PBEsol ΔSCF on r2SCAN+rVV10 geometries run on OH-terminated amorphous SiO2 (4.1 OH nm⁻²), C atom (bonded to 2 H, N and C; C-N 1.50 Å, C-C 1.52 Å) of intact adsorbed Hf(NEtMe)4, coverage 0.69 × 10¹⁴ cm⁻² (remark: not checked against measurements; one small patch, and a learned potential made the glass; the surface is metastable, as it has a lower form; at best metastable, as a reacted form is lower) finished: C 1s chemical shift referenced to the carbon atom bonded to 2 H, N and C in the free tetrakis(ethylmethylamido)hafnium molecule = 0.58 eV